Computed values

β-Si3N4(10-10) with 4.5 NH2 and 4.5 NH per nm², C atom (bonded to 3 H and Al; C-Al 1.98 Å) of intact adsorbed AlMe2Cl, coverage 0.76 per nm² by r2SCAN+rVV10 -> shortest C-H bond distance 1.09 Å, longest C–H bond length 1.10 Å, height above the topmost non-hydrogen atom of the adsorbate-free surface 1.0 Å
adsorbate-free Ru (0001) facet, C atom (in C3H9Si; bonded to 3 H and Si, and to Ru of the surface; one of 2 alike) of the adsorbed product of the step SiMe3(NMe2) → SiMe3* + NMe2*, coverage 0.99 per nm² by r2SCAN+rVV10 (remark: the product may have lower forms) -> shortest C-H bond distance 1.09 Å, longest C–H bond length 1.13 Å, bonded C–Si distance 1.93 Å, C–Ru bond length to the surface 2.51 Å, height above the topmost non-hydrogen atom of the adsorbate-free surface 2.6 Å